Simulation summary

Cu4OSe in #215, Br_Se center, sublattice concentration 1/4 / r²SCAN+SOC / energy of substitution 2.20 eV
SiGe in C2/c, neutral Ge vacancy, 64-atom cell, Si-rich / PET-OMat-S (machine-learned potential) / formation enthalpy 3.07 eV
cubic perovskite CsCdF3 / LAK / calculated largest gap near EF 4.147 eV / calculated occupied-unoccupied gap 4.147 eV
Pd3P2S8 in #164 / DFT-LDA / formation enthalpy -0.45 eV atom⁻¹
RuIrO4 in Cmmm, (010) surface, 12.6 Å film / r2SCAN meta-GGA / work function φ 6.09 eV
delta-WN in #187, Mo_W center, sublattice concentration 1/18 / SCAN (remark: doubtful: it includes the strain energy of another functional's geometry) / energy of substitution -0.72 eV
KO in #189 / rSCAN / calculated band gap 2.46 eV
MgZn3O4 in R3m, (11-20) surface, 4.8 Å film / GGA-PBEsol / mean distance to the closest neighbouring atom 1.888 Å / z_max − z_min of the slab's atomic positions 3.269 Å / smallest interatomic separation 1.843 Å
MgCdZn2O4 in #156 / HSE06@PBE / calculated band gap 1.97 eV
BaCl2 in #62, V_Cl (q = 0) center (3-fold site), 24 atoms/cell / r2SCAN meta-GGA / net spin magnetisation per cell 1 Bohr magnetons / largest local magnetic moment (spin contribution) 0.020 Bohr magnetons
AuIn2Sn2 (001) surface in #12, slab thickness = 12.7 Å / GGA-PBE / mean distance to the closest neighbouring atom 2.975 Å / z_max − z_min of the slab's atomic positions 10.76 Å / smallest interatomic separation 2.905 Å
SiGeO4 (100) surface in #4, slab thickness = 4.4 Å / GGA-PBEsol / electron affinity 4.37 eV